r2SCAN+rVV10 predicts that the reaction O-SiMe3* + InMe3 → O-InMe2* + SiMe4 (inhibitor's displacement; following O-H* + SiMe3(NMe2) → O-SiMe3* + HNMe2; the grafted Si is bonded to one O of the surface) on α-cristobalite SiO<sub>2</sub>(101) with 4.9 Q3 silanols (single Si-OH) per nm² (1.63 nm² cell) has a Bader charge of the reacting O atom at the transition state of -1.67 e, a Bader charge of the reacting Si atom at the transition state of 2.92 e, a Bader charge of the reacting In atom at the transition state of 1.31 e and a Bader charge of the reacting C atom at the transition state of -0.59 e.